Simulation summary

The nearest metal to an H on metal at an O vacancy holding one H (charge +1) in amorphous phase of InGaZnO$_{4}$ (3 K/ps quench) was studied in r2SCAN ΔSCF (remark: not checked against measurements; a learned potential made the glass; most sites include a lasting rearrangement of the glass), where its 1σ of the Ga 2p CLS (N = 9 sites with Ga as that atom) equals 0.21 eV.